DFT results

PBEsol + non-self-consistent spin-orbit coupling on rescaled r2SCAN geometries run on hexagonal IrAl3 in #194, isolated 1.2 nm thick (10-10) slab, 10-atomic-layer slab, Al termination on both surfaces, 300 K, current ∥ [0001] (remark: not checked against measurements; partly reconstructed from the ideal cut) finished: ballistic-limit G/W (chemical potential shift Δμ = -0.2 eV) = 2.72 G₀/nm, ballistic-limit G/W (chemical potential shift Δμ = -0.1 eV) = 2.40 G₀/nm, ballistic-limit G/W (chemical potential shift Δμ = +0.1 eV) = 3.10 G₀/nm, ballistic-limit G/W (chemical potential shift Δμ = +0.2 eV) = 3.32 G₀/nm
PBEsol + dilute-defect thermodynamics with r2SCAN vibrations run on tetragonal WSi2 in #139, W vacancy (V_{W}) (remark: the same calculation in r2SCAN missed its lab check on diffusion in compounds; may not be converged with the cell's size) finished: log10 of the equilibrium defect concentration per lattice site at 400 °C in the stoichiometric crystal = -14.7, base-10 logarithm of the equilibrium number of defects per lattice site at 400 °C in off-stoichiometric material with 0.2 at.% excess silicon = -2.5, base-10 logarithm of the equilibrium number of defects per lattice site at 400 °C in off-stoichiometric material with 0.2 at.% excess tungsten = -34.3
DD-r2SCAN run on o-HfO2 in #29, Y-F pair (Y_{Hf}–F_{O}), minimum-energy configuration at every charge state (remark: not checked against measurements) finished: P_min (q = 0), lowest principal value of the elastic dipole tensor Pij (P > 0 for expansion) = 6.8 eV, intermediate principal elastic dipole component, charge 0 (sign convention: positive = expansive) = 9.0 eV, largest eigenvalue of the defect force-dipole tensor at charge 0 (positive when the defect expands the lattice) = 13.2 eV
rev-vdW-DF2 run on cyclo-C(CH2CH3)CH(O)CHCHCH adsorption structure on Rh(100) finished: d_min(C–Rh), adsorbate C to surface Rh = 2.11 Å, d_min(O–Rh), adsorbate O to surface Rh = 2.09 Å, longest C-C bond length in the adsorbate = 1.54 Å, r(C–O) within the adsorbate = 1.44 Å
rev-vdW-DF2 run on Si(001)-(2×1) surface terminated with hydrogen except at the reaction site, band of the rock of SiH3 bonded to Ge (2 modes per cell) at the reacting site after the step SiH3CH3(g) → SiH3* + CH3* (at the two atoms of one dimer (bare Ge and bare Ge)), 2.4 nm² surface cell (remark: not checked against measurements; the product may have lower forms) finished: out-of-plane IR intensity per cell = 0.7 km/mol
HSE06 band edges on the r2SCAN+rVV10 line-up run on shorted capacitor of tetragonal (P4mm) BaTiO3 (001) on SrO-ended SrRuO3(001) and under TiN(001), 17 cation planes thick, ending in TiO2, cubic perovskite SrRuO3 and rock-salt TiN strained to fit the film, abrupt single-domain model, polarized away from the top interface (remark: this method missed its lab check; the top electrode is strained by up to 6.1%; sensitive to the k-mesh; sensitive to spin; a band edge is near the Fermi level in r2SCAN+rVV10, so carriers may spill into the film; electrons in the film probably pin an interface's barrier) finished: Φn (P pointing away from the interface) = 0.45 eV, electron barrier height for polarization directed toward the interface = 0.49 eV, hole barrier height for polarization directed away from the interface = 2.89 eV, hole barrier Φh at the interface with positive bound polarization charge = 2.85 eV
r2SCAN+rVV10 on rev-vdW-DF2 geometries run on bare (10-10)-oriented AlN surface, ordered monolayer of the thiol C7H8S (R-SH → RS* + H*, R = benzyl, H* on a surface anion) (remark: not checked against measurements; a small difference, which magnifies errors) finished: ΔE_rxn per additional molecule for a coverage change from 2.59 to 3.24 nm⁻² (exothermic if negative) = -2.9 eV, ΔE_rxn per additional molecule for a coverage change from 3.24 to 4.32 nm⁻² (exothermic if negative) = -3.3 eV
harmonic transition-state theory on rev-vdW-DF2 run on reaction H2* → 2 H* on Al/Rh-terminated RhAl(110) precovered with 15.8 Al per nm², supercell area of 1.01 nm² (remark: this method missed its lab check on clean surfaces' barriers; the surface itself rearranges) finished: log10 kf(200 °C) in s⁻¹ = 1.2, log10 kf(300 °C) in s⁻¹ = 2.6, log10 kf(400 °C) in s⁻¹ = 3.6, log10 of the reverse reaction rate per site in s⁻¹ at unit coverages and 300 °C = 3.8, common logarithm of the reaction probability per molecule striking the surface from the gas at 300 °C = -8.7
transition-state theory on RPBE//r2SCAN+rVV10 run on CaF2(111) slab, ligand transfer F* + HCl → Cl* + HF, which hands Cl to a top Ca atom (originally bonded to 7 F), 1.52 nm² supercell (remark: r2SCAN+rVV10 missed its lab check on barriers; a higher saddle may lie on the way) finished: base-10 logarithm of the forward rate per unoccupied site in s⁻¹, from the gas at 1 Torr, 150 °C = -0.2, base-10 logarithm of the forward rate per unoccupied site in s⁻¹, from the gas at 1 Torr, 250 °C = 0.3, base-10 logarithm of the forward rate per unoccupied site in s⁻¹, from the gas at 1 Torr, 350 °C = 0.7
DFT-PBEsol run on α-cristobalite SiO2(101) slab bearing 4.9 single silanols (≡Si-OH) per square nanometer of surface, band of the Si-O stretch of OH bonded to In and Si (one mode per cell) at the reacting site after the step In-O-H* + HfCl4 → In-O-HfCl3* + HCl (earlier: InMe3 binds at O-H and loses Me as CH4, then H2O replaces the grafted group's Me with OH, releasing CH4 (twice)), 1.6 nm² surface cell (remark: another conformer than in r2SCAN+rVV10; the product may have lower forms) finished: average length of the bonds undergoing the stretching vibration = 1.669 Å
r2SCAN+rVV10 run on hydroxylated anatase TiO2(001), OH_t density = 4.7 nm⁻² (t = terminal), reaction O-H* + Ti(NEt2)4 → O-Ti(NEt2)3* + HNEt2 (first ligand exchange), 1.28 nm² supercell (remark: not checked against measurements) finished: reaction energy from separated reactants to separated products = -1.54 eV, reaction energy for the lowest-energy site found, between separated reactants and separated products = -1.93 eV, ΔE_rxn from the separated reactants to the adsorbed products, prior to desorption = -1.81 eV, desorption energy of the gaseous product = 0.27 eV
transition-state theory on RPBE run on one Sb adatom at the A step of Ni(111), the step with a square microfacet (remark: the same calculation in r2SCAN+rVV10 missed its lab check on barriers) finished: jump rate per path over the step edge to the lower terrace at 25 °C = 710 s⁻¹, jump rate per path over the step edge to the lower terrace at 100 °C = 53000 s⁻¹, jump rate per path over the step edge to the lower terrace at 250 °C = 7.2e+06 s⁻¹, jump rate per path over the step edge to the lower terrace at 400 °C = 1.1e+08 s⁻¹
r2SCAN ΔSCF on HSE06 geometries run on Si(111) with an overlayer of SiO2 (model 2), O atom (bonded to 2 Si at 1.61 to 1.63 Å with an angle of 142°; 3.0 Å from the defect's centre; 1.3 Å into the amorphous SiO2 from the interface) at a Si dangling bond (backed by three O) (charge 0; spin moment 1 μB; 1.2 Å into the amorphous SiO2 from the interface) in a stack (remark: atoms' shifts narrowly missed their lab check; one small model of the interface; the mean of any spin-split line) finished: O 1s chemical shift relative to the same atom in the absence of the defect = 0.00 eV
HSE06 on r2SCAN geometries run on amorphous Ga-Zn mixed oxide with a molar Ga-to-Zn ratio of 2:1, O atom (bonded to 2 Ga and 1 Zn; 3.51 Å from the defect) at interstitial H (charge -1; as H on metal; nearest metals Ga at 1.6 Å, Ga at 3.3 Å, Ga at 3.4 Å, Ga at 3.5 Å and Ga at 3.5 Å) (remark: such values missed their lab check; a learned potential made the glass; usually not the lowest form at this charge) finished: ¹⁷O quadrupolar coupling constant C_Q = 5.35 MHz
DFT-r2SCAN run on amorphous In-Ga-Zn oxide (In:Ga:Zn = 2:1:3), O atom (bonded to 3 Zn; 3.56 Å from the defect) at interstitial H (charge +1; as a hydroxyl; nearest metals Zn at 2.2 Å, Zn at 2.4 Å, Zn at 2.4 Å, Zn at 2.5 Å and Zn at 3.2 Å) (remark: not checked against measurements; a learned potential made the glass; includes a lasting rearrangement of the glass; without the cell's charged background, about 0.2 eV higher per unit of positive charge; with the core hole its sign may differ) finished: initial-state O 1s core-level shift (CLS) from the mean O binding energy in the defect-free film = -0.60 eV, initial-state ΔBE(O 1s) vs. the same atom without the defect = -0.02 eV
r2SCAN ΔSCF on r2SCAN+rVV10 geometries run on hydroxylated α-Al2O3(0001), with 15.3 bridging OH per nm², C atom (in a molecule with no bond to the surface; bonded to O and Ru; one of 3 alike) of intact adsorbed tricarbonyl(1,3-cyclohexadiene)ruthenium, coverage 0.73 per nm² (remark: not checked against measurements; less sure, as electrons probably drifted into a level that the hole pulls down) finished: core-level C 1s binding-energy shift (relative to C bonded to O and Ru in gaseous Ru(chd)(CO)3) = -0.91 eV, final-state (screening) part of the C 1s shift (relative to C bonded to O and Ru in gaseous Ru(chd)(CO)3) = -0.79 eV
r2SCAN+rVV10 run on P21/c ZrO2 with 12.5% of the cations replaced by Al, charge-balanced by O vacancies at 3.12% site concentration, Zr28Al4O62 SQS supercell, one configuration, matched to the polar phase's (111) plane at +2% biaxial strain, own lowest-energy orientation finished: cell volume per cation = 33.55 Å3, in-plane film stress, averaged over the two in-plane directions (tensile > 0) = 1.5 GPa
HISS run on Si on Hf's site near the interface of monoclinic HfO2(001) on amorphous SiO2, d = 5.8 Å from interface 1 into the monoclinic HfO2 layer, site with 7 O nearest neighbours (remark: one site in one model; its depth differs with its charge; the same calculation in HSE06 missed its lab check) finished: U_eff (q = 0) = 4.25 eV
harmonic transition-state theory on RPBE//rev-vdW-DF2 run on the reaction Pt(CH3)2(CO)* → Pt(CH3)(CO)* + CH3* on Pt(111) finished: log10 kf(200 °C) in s⁻¹ = 5.8, log10 kf(300 °C) in s⁻¹ = 7.0, log10 kf(400 °C) in s⁻¹ = 7.8, log10 of the reverse reaction rate per site in s⁻¹ at unit coverages and 300 °C = 4.2
DFT-r2SCAN run on cubic GaAs in #216, Ti substituting for Ga at the As core of a 30° Shockley partial, Burgers vector 1/6⟨112⟩, line along ⟨110⟩, glide plane (111), core structure: glide set, with its core atoms paired along the line, one defect per 16.0 Å of line (remark: not checked against measurements) finished: ε(+1/0) − E_VBM in the bulk = 0.37 eV
DFT-HSE06 run on cubic ordered In0.75Al0.25As in #215, Au-for-In substitution (Au_{In}), ordered compound, μi set to the pure elements (remark: not checked against measurements) finished: defect formation energy at mid-gap = 2.10 eV, lowest-formation-energy charge state at midgap = 0.00 e, formation energy in the 0 charge state with the Fermi level at the valence band maximum = 2.10 eV, formation energy in the -1 charge state with the Fermi level at the valence band maximum = 2.65 eV, formation energy in the -2 charge state with the Fermi level at the valence band maximum = 3.62 eV
RPBE//r2SCAN+rVV10 run on amorphous Si2N2O terminated with 1.7 NH2, 3.4 OH and 3.4 NH groups per nm², etch step (*N)(*O)2Si(NH2) + HF(g) → (*N)(*O)2SiF + NH3(g) (HF replacing NH2), 1.18 nm² slab cell, reaction at the Si with starting bonds of 1.63 and 1.64 Å to O and 1.71 and 1.72 Å to N, of which the 1.71 Å one is cleaved (remark: not checked against measurements; its edge-sharing tetrahedra may be unusually reactive; one patch of a glass that a learned potential made; one site of one small amorphous model; the surface is metastable, as it has a lower form) finished: reaction energy from separated reactants to separated products = -0.94 eV, ΔE (separated reactants → adsorbed products) = -1.18 eV, desorption energy of the gas-phase product = 0.24 eV
DFT-r2SCAN run on MgZnO2 in space group Pmc2₁ doped to 1.3×10²¹ cm⁻³ with Ce on the Zn sublattice (6.25% of sites), ordered alloy, neutral dopants in a periodic supercell, undoped r2SCAN lattice parameters (remark: not checked against measurements) finished: mean normal strain (εxx + εyy + εzz)/3 on freeing the cell = 0.789 %, relaxed-cell strain along a = 0.678 %, relative change in the b lattice constant if the cell were allowed to relax = 1.103 %, fractional change in the c lattice constant if the supercell were relaxed = 0.586 %, dopant-induced linear strain normalized to dopant density = 5.96 Å3, calculated lattice-strain component of ΔEg upon doping = -0.076 eV
DFT-r2SCAN run on a-InGaZnO (In:Ga:Zn = 3:1:1), O atom (bonded to 1 In, 1 Ga and 2 Zn; to 2 In, 1 Ga and 2 Zn without the defect; 2.73 Å from the defect) at interstitial H (charge -1; as H on metal; nearest metals Zn at 1.7 Å, In at 1.8 Å, Zn at 2.8 Å, Ga at 3.1 Å and In at 3.2 Å) (remark: such values missed their lab check; a learned potential made the glass; usually not the lowest form at this charge) finished: ¹⁷O quadrupolar coupling constant C_Q = 3.07 MHz, quadrupolar asymmetry parameter ηQ = 0.42
rev-vdW-DF2//r2SCAN+rVV10 run on zinc-blende ZnS(110) with one H2S per top Zn, two thirds intact and one third split into SH and H, etch step *Zn + *SH + HF(g) + HF(g) → *Zn-F + HF(g) + H2S(g) (HF turning SH into H2S, with a second HF as the proton's relay), 1.22 nm² supercell (remark: not checked against measurements; a lower path may exist; the products lie above the transition state; the reference surface relaxed to a lower form; the saddle covers only part of the step) finished: energy barrier from the adsorbed state = 0.74 eV, transition-state energy relative to the separated reactants = -0.17 eV
r2SCAN+rVV10 run on polar orthorhombic (Pca21) Hf0.5Zr0.5O2 with Sr on 3.12% of the cation sites and compensating vacancies on 1.56% of the O sites, clamped to the polar phase's (111) plane at +3% biaxial strain, in its own lowest orientation, one quasi-random Zr16Hf15SrO63 cell (remark: not checked against measurements) finished: energy referenced to the polar Pca21 film = 0.0 meV per formula unit
harmonic transition-state theory on RPBE//rev-vdW-DF2 run on N2H4(ads) → 2 NH2(ads) on Mo(321) with 6.3 preadsorbed I atoms per nm², supercell area of 1.11 nm² (remark: the barrier may be too high, as the path starts above the reactants' lowest state; any barrier to entering the layer is left out) finished: log10 of the reactive sticking coefficient at 300 °C, neglecting site blocking by the layer = -8.9
r2SCAN ΔSCF on r2SCAN+rVV10 geometries run on clean β-Ga2O3(010) surface, surface Ga atom (bonded to 3 O, and to Cl of the adsorbate; 0.3 Å below the adsorbate-free surface's top heavy atom; one of 5 alike) beside reacted TaCl5 (split into Cl4Ta (on Ga and O) and Cl (on Ga)), 0.73 nm⁻² coverage (remark: its lab check passed, but had no case like this; the surface is metastable, as it has a lower form; other products may be lower) finished: ΔBE(Ga 2p3/2) vs. the substrate peak = 0.27 eV, Ga 2p3/2 core-level shift excluding final-state screening, relative to the same line of the substrate = 0.43 eV, final-state contribution to the Ga 2p3/2 core-level shift relative to the substrate peak = -0.16 eV
harmonic transition-state theory on r2SCAN+rVV10//rev-vdW-DF2 run on surface reaction AlH2Cl_ads → AlHCl_ads + H_ads on RuAl(110), Al/Ru termination (remark: the same calculation in rev-vdW-DF2 missed its lab check on barriers; the slab's lower magnetic state isn't used) finished: log10 kf(200 °C) in s⁻¹ = 12.7, log10 kf(300 °C) in s⁻¹ = 12.8, log10 kf(400 °C) in s⁻¹ = 12.8, common logarithm of the reaction probability per molecule striking the surface from the gas at 300 °C = 0.0
DFT-r2SCAN run on wurtzite GaN in P63mc, Mn on Ga's site next to interstitial Be, charge +2, Cs symmetry, local vibrational mode: the highest of 7 finished: kinetic energy distribution (KED) fraction for the Be atom in the defect = 0.71, mode kinetic energy fraction on N at 1.64 Å from the defect's Be = 0.17, mode kinetic energy fraction on N at 1.68 Å from the defect's Be = 0.03, angle between the c axis and the displacement of the defect Be atom = 90 deg
LC-ωPBE-D3(BJ)/SMD//B3LYP-D4 run on the aqueous reaction Br2 + Al(OH)2(PH2)(H2O) → PH2Br + AlBr(OH)2(H2O), undissociated molecules at 1 mol/L in pure water, no explicit solvent (remark: checked against only a few measurements) finished: ΔG_rxn at 25 °C = -243.6 kJ mol⁻¹
transition-state theory on PBEsol with r2SCAN+rVV10's prefactor run on single chromium adatom at a close-packed step of Ag(100) (remark: the same calculation in r2SCAN+rVV10 missed its lab check on barriers) finished: k_edge per path for hopping along the step foot (T = 25 °C) = 4.9e+06 s⁻¹, k_edge per path for hopping along the step foot (T = 100 °C) = 7.2e+07 s⁻¹, k_edge per path for hopping along the step foot (T = 250 °C) = 1.6e+09 s⁻¹, k_edge per path for hopping along the step foot (T = 400 °C) = 8.6e+09 s⁻¹